Computed values

Ru-for-Al substitution at the Σ3 (112)[1-10] STGB of L1₂-ordered Al3Sc, 0.61 solute atoms per nm² by PBEsol (remark: not checked against measurements) => minimum E_seg with respect to an equivalent bulk Al3Sc site (negative if bound) -0.21 eV